First-principles data

WAgP2S6 (P2/c) was studied in r²SCAN+rVV10, where its volumetric mass density equals 4.557 g/cm³, its ⟨d_NN⟩ equals 2.124 Å, its unit-cell parameter a equals 6.634 Å, its cell length b equals 11.00 Å, its unit-cell edge length c equals 5.639 Å and its lattice angle β of the conventional cell equals 104.8 degrees.
AlWS4 (Cmmm) was studied in r2SCAN, where its volumetric mass density equals 4.935 g/cm³, its ⟨d_NN⟩ equals 2.351 Å, its unit-cell parameter a equals 7.909 Å, its cell length b equals 8.421 Å, its unit-cell edge length c equals 3.426 Å and its mean bond length between the S site and its 3 nearest neighbours equals 2.392 Å.